Calculated properties

Calculations on the aqueous-phase reaction of OH⁻ with GeF₃-GeH₃ (Ge cluster model) that breaks the Ge-Ge bond (explicit solvation by 3 further H2O, 1 mol dm⁻³ etchant, by an associative mechanism) with r²SCAN-D4/SMD//B3LYP-D4 (remark: this method missed its lab check; no saddle was found, so a constrained structure stands in for it) yield a free energy of TS1 (Ge–O formation with H transfer) relative to the isolated reactants at 25 °C of 33.6 kJ mol⁻¹.